Task: estimate the r2SCAN+D3(BJ)-ATM result for SbI$_{3}$F$_{8}$ (space group #2).
Answer: formation energy from the elements -1.79 eV per atom

Task: estimate the PBE+D3(BJ) result for a 2D slab of NbMoS$_{4}$ (space group #8) (layer number N = 1).
Answer: formation energy from the elements -0.97 eV per atom

Task: estimate the DFT-PBE result for AuZr$_{2}$ (space group #139) (remark: doubtful: it includes the strain energy of another functional's geometry).
Answer: formation energy from the elements -0.40 eV per atom

Task: estimate the PW91 result for ZrNbN$_{2}$ (space group #187) (remark: doubtful: it includes the strain energy of another functional's geometry).
Answer: formation energy from the elements -1.37 eV per atom

Q: What does MACE-MPA-0 (machine-learned potential) give for HfSiC$_{2}$ (space group #8) (remark: doubtful: it relaxed to a cell whose proportions differ from the given one's by over 8%)?
A: The formation energy from the elements is -0.03 eV per atom.

Q: What does DFT-PBE give for SnGe2SiO8 (space group P2)?
A: The formation energy from the elements is -1.77 eV per atom.

Task: estimate the SevenNet-l3i5 (machine-learned potential) result for a 2D slab of TiSbSe$_{2}$Te$_{2}$ (space group #6) (layer number N = 1) (remark: doubtful: it includes the strain energy of another functional's geometry).
Answer: formation energy from the elements -0.52 eV per atom

Q: What does PET-MAD-S 1.6 (machine-learned potential) give for MgCd$_{2}$S$_{3}$ (space group #31)?
A: The formation energy from the elements is -1.11 eV per atom.

Task: estimate the SevenNet-l3i5 (machine-learned potential) result for AlInO$_{3}$ (space group #12).
Answer: formation energy from the elements -2.27 eV per atom

Q: What does DFT-r2SCAN give for MoW$_{2}$N$_{3}$ (space group #155)?
A: The formation energy from the elements is -0.25 eV per atom.

Q: What does rVV10 give for HfTaZr$_{6}$Si$_{8}$ (space group #6) (remark: doubtful: it includes the strain energy of another functional's geometry)?
A: The formation energy from the elements is -0.73 eV per atom.

Task: estimate the vdW-DF2 result for MnFe$_{2}$Ni$_{2}$ (space group #107) (remark: doubtful: it includes the strain energy of another functional's geometry).
Answer: formation energy from the elements 0.14 eV per atom

Q: What does PBE+D3(BJ) give for a 2D slab of Mo$_{2}$S$_{3}$Te (space group #8) (layer number N = 1)?
A: The formation energy from the elements is -0.72 eV per atom.

Task: estimate the DFT-r2SCAN result for Ga$_{2}$AsI (space group #8) (remark: doubtful: it includes the strain energy of another functional's geometry).
Answer: formation energy from the elements -0.25 eV per atom

Task: estimate the r2SCAN+D3(BJ)-ATM result for Hf$_{3}$TaNb$_{2}$N$_{6}$ (space group #156).
Answer: formation energy from the elements -1.59 eV per atom

Q: What does DFT-PBE give for Co2MnWP2 (space group Pmn21)?
A: The formation energy from the elements is -0.53 eV per atom.